{"formula": "Ir2Ni", "sg": "P-3m1", "case": "(11-20) biaxial strain, ε = +0.75%", "xc": "DFT (r2SCAN)", "a-axis lattice constant [Å]": 2.693, "c-axis length [Å]": 6.382, "crystal density [g/cm³]": 18.47, "mean nearest-neighbour distance [Å]": 2.582, "minimum distance from Ir to its nearest neighbors [Å]": 2.582, "maximum first-shell bond length around iridium [Å]": 2.733}
{"formula": "Sc6TeO12", "sg": "R-3", "case": "at 12 GPa", "xc": "DFT (PBEsol)", "remark": "doubtful: two programs disagree under PBEsol", "extinction coefficient k at 193 nm": 1.103}
{"formula": "Mo3InC2", "sg": "P63/mmc", "xc": "hybrid DFT (HSE06)", "K_0 [GPa]": 219}
{"formula": "Nb4Ag", "sg": "I4/m", "xc": "BEEF-vdW", "density of states within about 0.2 eV of the Fermi energy [states/eV per atom]": 0.938}
{"formula": "Mg2PdAl", "sg": "P63/mmc", "xc": "DFT (PBEsol)", "computed band-gap energy [eV]": 0.0}
{"formula": "Fe5CoNi", "sg": "R3m", "xc": "DFT (r2SCAN)", "remark": "doubtful", "average volume per atom [Å^3/atom]": 12}
{"formula": "LuCu2Si", "sg": "Cmcm", "case": "(100) plane strained biaxially by +2%, remaining dimensions unchanged", "xc": "TM", "density of states within about 0.2 eV of the Fermi energy [states/eV per atom]": 0.398}
{"formula": "KTaO2", "sg": "P63/mmc", "xc": "DFT (PBEsol)", "computed lowest direct band-gap energy E_dir [eV]": 1.025}
{"formula": "Ag3Au3O4", "sg": "R-3m", "case": "+1.2% uniaxial strain along [0001]", "xc": "DFT (LDA)", "density of states within about 0.2 eV of the Fermi energy [states/eV per atom]": 0.739}
{"formula": "PbSn2ZnS4", "sg": "P4mm", "xc": "SOGGA", "average volume per atom [Å^3/atom]": 22}
{"formula": "C6H6O4", "sg": "P21", "xc": "RS-DDH", "computed lowest direct band-gap energy E_dir [eV]": 6.774}
{"formula": "Hg4ZnSe2Te3", "sg": "R3m", "xc": "hybrid DFT (HSE06)", "remark": "doubtful: it includes the strain energy of another functional's geometry", "formation energy from the elements [eV/atom]": -0.3}